Calculated properties

the aqueous equilibrium [TaO(OH)3(H2O)2] + H3P2O7⁻ + H⁺ ⇌ [Ta(H2P2O7)(OH)3(H2O)] + 2 H2O (ligand, in any protonation state: pyrophosphate) was studied in LC-ωPBE-D3(BJ)/SMD//B3LYP-D4 with no outer waters and a literature proton hydration energy (remark: not checked against measurements, and ωB97M-V/SMD's mean absolute error on binding constants is 8.1 log units), where its log_10 K (25 °C) equals 19.0.
Within ωB97M-V/C-PCM//B3LYP-D4 with no outer waters, the aqueous complexation of [VO(OH)3] by C3H4O4 to produce [VO(C3H2O4)(OH)(H2O)2] (ligand, in any protonation state: malonate) (remark: not checked against measurements, and ωB97M-V/SMD's mean absolute error on binding constants is 8.1 log units) is found to have a log_10 K (25 °C) of -4.9.
the formation of [MoF2(OH)2(H2O)2] and H2O from [MoF(OH)3(H2O)2] and HF in aqueous solution was studied in LC-ωPBE-D3(BJ)/SMD//B3LYP-D4 with no outer waters (remark: not checked against measurements, and ωB97M-V/SMD's mean absolute error on binding constants is 8.1 log units), where its log_10 K (25 °C) equals 8.2.
Within PBE0-D3(BJ)/SMD//B3LYP-D4 with no outer waters, the aqueous complexation of [NbF4(OH)(H2O)] by HF to produce [NbF5(H2O)2] (remark: not checked against measurements, and ωB97M-V/SMD's mean absolute error on binding constants is 8.1 log units) is found to have a log_10 K (25 °C) of 0.7.
Within r2SCAN-D4/SMD//B3LYP-D4 with no outer waters, the aqueous equilibrium [MoO2(PO4)(OH)(H2O)]²⁻ + H3PO4 ⇌ [MoO2(HPO4)(H2PO4)(OH)(H2O)]²⁻ (ligand, in any protonation state: phosphate) (remark: not checked against measurements, and ωB97M-V/SMD's mean absolute error on binding constants is 8.1 log units) is found to have a log_10 K (25 °C) of 6.9.
Within ωB97M-V/SMD//B3LYP-D4 with 12 explicit outer waters plus a DLPNO-CCSD(T) correction found without them, the aqueous equilibrium [Ti(OH)4(H2O)2] + HSO3⁻ + H⁺ ⇌ [Ti(SO3)(OH)2(H2O)2] + 2 H2O (ligand, in any protonation state: sulfite) (remark: not checked against measurements, and ωB97M-V/SMD's mean absolute error on binding constants is 1.8 log units) is found to have a log_10 K (25 °C) of 11.8.
the formation of [Si(C3H5O3)(OH)3] and H2O from [Si(OH)4] and C3H6O3 in aqueous solution (ligand, in any protonation state: L-lactate) was studied in ωB97M-V/SMD//B3LYP-D4 with no outer waters (remark: not checked against measurements, and ωB97M-V/SMD's mean absolute error on binding constants is 8.1 log units), where its log_10 K (25 °C) equals -2.3 and its ΔG°_rxn(25 °C) equals 13.1 kJ/mol.
aqueous-phase ligand substitution ([VO2(H2O)4]⁺ + C2H2O4 → [VO(C2HO4)(OH)(H2O)2]⁺ + 2 H2O) (ligand, in any protonation state: oxalate) was studied in ωB97M-V/SMD//B3LYP-D4 with 12 explicit outer waters (remark: not checked against measurements, and ωB97M-V/SMD's mean absolute error on binding constants is 1.8 log units; a species often fell apart among outer waters), where its log_10 K (25 °C) equals -2.0 and its ΔG°_rxn(25 °C) equals 11.7 kJ/mol.
Within r2SCAN-D4/SMD//B3LYP-D4 with 12 explicit outer waters, HF binding to [RuO(H2O)5]²⁺ in water (giving [RuF(OH)(H2O)4]²⁺ + H2O) (remark: not checked against measurements, and ωB97M-V/SMD's mean absolute error on binding constants is 1.8 log units) is found to have a log_10 K (25 °C) of 0.1.
the aqueous equilibrium [MoO3(OH)]⁻ + HF + H2O ⇌ [MoO3F(H2O)2]⁻ was studied in PBE0-D3(BJ)/SMD//B3LYP-D4 with 12 explicit outer waters (remark: not checked against measurements, and ωB97M-V/SMD's mean absolute error on binding constants is 1.8 log units), where its log_10 K (25 °C) equals -3.3.
the aqueous equilibrium [MoO2Cl(OH)(H2O)2] + Cl⁻ + H⁺ ⇌ [MoO2Cl2(H2O)2] + H2O was studied in PBE0-D3(BJ)/SMD//B3LYP-D4 with no outer waters and a literature proton hydration energy (remark: not checked against measurements, and ωB97M-V/SMD's mean absolute error on binding constants is 8.1 log units), where its log_10 K (25 °C) equals 6.2.
the aqueous equilibrium [B(HO2)(OH)3]⁻ + H2O2 ⇌ [B(HO2)2(OH)2]⁻ + H2O (ligand, in any protonation state: peroxide) was studied in ωB97M-V/C-PCM//B3LYP-D4 with no outer waters (remark: not checked against measurements, and ωB97M-V/SMD's mean absolute error on binding constants is 8.1 log units), where its log_10 K (25 °C) equals 1.8.
Within PBE0-D3(BJ)/SMD//B3LYP-D4 with no outer waters, the formation of [NbO(NH3)(OH)3(H2O)] and H2O from [NbO(OH)3(H2O)2] and NH3 in aqueous solution (remark: not checked against measurements, and ωB97M-V/SMD's mean absolute error on binding constants is 8.1 log units) is found to have a log_10 K (25 °C) of 3.9.
Within ωB97M-V/SMD//B3LYP-D4 with 12 explicit outer waters, the formation of [Ti(C6H4O2)(OH)2(H2O)2] from [Ti(OH)4(H2O)2] and C6H6O2 in aqueous solution with release of 2 H2O (ligand, in any protonation state: catecholate) (remark: not checked against measurements, and ωB97M-V/SMD's mean absolute error on binding constants is 1.8 log units) is found to have a log_10 K (25 °C) of 6.3 and a ΔG°_rxn(25 °C) of -35.9 kJ/mol.
the aqueous equilibrium [TaO(OH)3(H2O)2] + C2H4O3 ⇌ [Ta(C2H2O3)(OH)3(H2O)] + 2 H2O (ligand, in any protonation state: glycolate) was studied in PBE0-D3(BJ)/SMD//B3LYP-D4 with 12 explicit outer waters (remark: not checked against measurements, and ωB97M-V/SMD's mean absolute error on binding constants is 1.8 log units), where its log_10 K (25 °C) equals 7.5.
the aqueous equilibrium [MoOF5]⁻ + HF ⇌ [MoF6(OH)]⁻ was studied in ωB97M-V/C-PCM//B3LYP-D4 with no outer waters (remark: not checked against measurements, and ωB97M-V/SMD's mean absolute error on binding constants is 8.1 log units), where its log_10 K (25 °C) equals -20.8.
Within r2SCAN-D4/SMD//B3LYP-D4 with 12 explicit outer waters, the formation of [MoO2(C6H7O7)(OH)] from [MoO2(OH)2(H2O)] and C6H8O7 in aqueous solution with release of 2 H2O (ligand, in any protonation state: citrate) (remark: not checked against measurements, and ωB97M-V/SMD's mean absolute error on binding constants is 1.8 log units) is found to have a log_10 K (25 °C) of 8.3.
the aqueous equilibrium [TiO(OH)4]²⁻ + C4H6O6 ⇌ [Ti(C4H3O6)(OH)3(H2O)]²⁻ + H2O (ligand, in any protonation state: L-tartrate) was studied in LC-ωPBE-D3(BJ)/SMD//B3LYP-D4 with no outer waters (remark: not checked against measurements, and ωB97M-V/SMD's mean absolute error on binding constants is 8.1 log units), where its log_10 K (25 °C) equals 24.0.
Within ωB97M-V/SMD//B3LYP-D4 with 12 explicit outer waters plus a DLPNO-CCSD(T) correction found without them, the aqueous equilibrium [VO(OH)3] + HF ⇌ [VOF(OH)2] + H2O (remark: not checked against measurements, and ωB97M-V/SMD's mean absolute error on binding constants is 1.8 log units; a large T1 diagnostic; a species often fell apart among outer waters) is found to have a log_10 K (25 °C) of 2.6.
the reaction of [MoO4]²⁻ with C4H6O5 in water to give [MoO2(C4H3O5)(OH)]²⁻ and H2O (ligand, in any protonation state: L-malate) was studied in r2SCAN-D4/SMD//B3LYP-D4 with 12 explicit outer waters (remark: not checked against measurements, and ωB97M-V/SMD's mean absolute error on binding constants is 1.8 log units), where its log_10 K (25 °C) equals 4.7.
Within r2SCAN-D4/SMD//B3LYP-D4 with 12 explicit outer waters, the reaction of [Ge(HO2)2(OH)4]²⁻ with H2O2 in water to give [Ge(HO2)3(OH)3]²⁻ and H2O (ligand, in any protonation state: peroxide) (remark: not checked against measurements, and ωB97M-V/SMD's mean absolute error on binding constants is 1.8 log units) is found to have a log_10 K (25 °C) of -2.0.
Within PBE0-D3(BJ)/SMD//B3LYP-D4 with no outer waters and a literature proton hydration energy, Cl⁻ substitution at [SnCl(OH)5]²⁻ in water (consuming H⁺ and giving [SnCl2(OH)4]²⁻ + H2O) (remark: not checked against measurements, and ωB97M-V/SMD's mean absolute error on binding constants is 8.1 log units) is found to have a log_10 K (25 °C) of 15.6.
Within PBE0-D3(BJ)/SMD//B3LYP-D4 with 12 explicit outer waters, C2H5NO2 binding to [TiO(H2O)5]²⁺ in water (giving [TiO(C2H5NO2)(H2O)4]²⁺ + H2O) (ligand, in any protonation state: glycinate) (remark: not checked against measurements, and ωB97M-V/SMD's mean absolute error on binding constants is 1.8 log units) is found to have a log_10 K (25 °C) of 2.1.
the formation of [HfF2(OH)2(H2O)2] and H2O from [HfF(OH)3(H2O)2] and HF in aqueous solution was studied in ωB97M-V/C-PCM//B3LYP-D4 with no outer waters (remark: not checked against measurements, and ωB97M-V/SMD's mean absolute error on binding constants is 8.1 log units), where its log_10 K (25 °C) equals 11.2.
the ligand exchange [HfCl3(OH)(H2O)2] + Cl⁻ + H⁺ ⇌ [HfCl4(H2O)2] + H2O in water was studied in PBE0-D3(BJ)/SMD//B3LYP-D4 with 12 explicit outer waters (remark: not checked against measurements, and ωB97M-V/SMD's mean absolute error on binding constants is 1.8 log units), where its log_10 K (25 °C) equals -2.4.
the ligand exchange [Mo(OH)4(H2O)2] + Cl⁻ + H⁺ ⇌ [MoCl(OH)3(H2O)2] + H2O in water was studied in ωB97M-V/SMD//B3LYP-D4 with no outer waters and a literature proton hydration energy (remark: not checked against measurements, and ωB97M-V/SMD's mean absolute error on binding constants is 8.1 log units), where its log_10 K (25 °C) equals 12.1 and its ΔG°_rxn(25 °C) equals -69.2 kJ/mol.
Within LC-ωPBE-D3(BJ)/SMD//B3LYP-D4 with no outer waters, the formation of [MoO2(C2H3O2)(C2H4O2)(OH)(H2O)] and H2O from [MoO2(C2H3O2)(OH)(H2O)2] and C2H4O2 in aqueous solution (ligand, in any protonation state: acetate) (remark: not checked against measurements, and ωB97M-V/SMD's mean absolute error on binding constants is 8.1 log units) is found to have a log_10 K (25 °C) of -1.1.
Within DLPNO-CCSD(T)/CBS//B3LYP-D4 plus ωB97M-V/SMD solvation with no outer waters, the aqueous equilibrium [WO2F(OH)2(H2O)]⁻ + HF ⇌ [WO2F2(OH)(H2O)]⁻ + H2O (remark: not checked against measurements, and ωB97M-V/SMD's mean absolute error on binding constants is 8.1 log units) is found to have a log_10 K (25 °C) of 7.7.
the association equilibrium [MoO4]²⁻ + C9H7NO ⇄ [MoO3(C9H6NO)(OH)]²⁻ in aqueous medium (ligand, in any protonation state: 8-hydroxyquinolinate) was studied in PBE0-D3(BJ)/SMD//B3LYP-D4 with no outer waters (remark: not checked against measurements, and ωB97M-V/SMD's mean absolute error on binding constants is 8.1 log units), where its log_10 K (25 °C) equals -7.3.
Within r2SCAN-D4/SMD//B3LYP-D4 with no outer waters, the aqueous equilibrium [NbO(OH)4(H2O)]⁻ + C2H2O4 ⇌ [NbO(C2O4)(OH)2(H2O)]⁻ + 2 H2O (ligand, in any protonation state: oxalate) (remark: not checked against measurements, and ωB97M-V/SMD's mean absolute error on binding constants is 8.1 log units) is found to have a log_10 K (25 °C) of 18.6.
Within ωB97M-V/SMD//B3LYP-D4 with 12 explicit outer waters plus a DLPNO-CCSD(T) correction found without them, the aqueous equilibrium [Zr(OH)2(H2O)6]²⁺ + NO3⁻ + H⁺ ⇌ [Zr(NO3)(OH)(H2O)5]²⁺ + 2 H2O (ligand, in any protonation state: nitrate) (remark: not checked against measurements, and ωB97M-V/SMD's mean absolute error on binding constants is 1.8 log units) is found to have a log_10 K (25 °C) of 3.9.
Within ωB97M-V/SMD//B3LYP-D4 with 12 explicit outer waters plus a DLPNO-CCSD(T) correction found without them, the aqueous equilibrium [MoO2(OH)2(H2O)] + C6H5NO2 ⇌ [MoO2(C6H4NO2)(OH)(H2O)] + H2O (ligand, in any protonation state: picolinate) (remark: not checked against measurements, and ωB97M-V/SMD's mean absolute error on binding constants is 1.8 log units; a structure keeps a stray imaginary mode) is found to have a log_10 K (25 °C) of 9.3.